First-principles data

Within WC, B2 W0.5Mo0.5 is found to have a N(E) within ~0.2 eV of E_F of 0.527 states/eV per atom and an average Fermi velocity of 6.310 10⁵ m/s.